First-principles data

[r2SCAN+rVV10] H-passivated GaN(000-1), reaction H* → H(g) (desorption of a radical) at a surface N atom, fractional H surface coverage 0.75, slab supercell with 1.05 nm² surface area per side: length of the N-H bond before it breaks = 1.02 Å